DFT results

## monoclinic Sb4As2Te3Se (space group Cm)
HSE06+D3(BJ) results
remark: doubtful: it includes the strain energy of another functional's geometry
energy of mixing from Sb2AsTe2 and Sb2AsSe2 in the C2/m structure: 8.564 meV/atom